Compound & Space group & Theory & ε$_2$^inter(3 eV) & ε$_2$^inter(5 eV) \\
\hline
Zr6PtZn & I4/mmm & r2SCAN meta-GGA & 11 & 9.6 \\